Computed values

Within r²SCAN on r²SCAN+rVV10 geometries, a surface Ru atom (bonded to 9 Ru, and to Si of the adsorbate; level with the adsorbate-free surface's top heavy atom) beside reacted Si(nPr)Cl3 (split into C3H7Cl2Si (on Ru) and Cl (on Ru)) on bare (0001)-oriented ruthenium surface (coverage 0.99 per nm²) (remark: other products may be lower) is found to have a Bader charge of Ru (ground state) of -0.38 e and a Bader charge of Ru (with the core hole, counting its charge) of -0.66 e.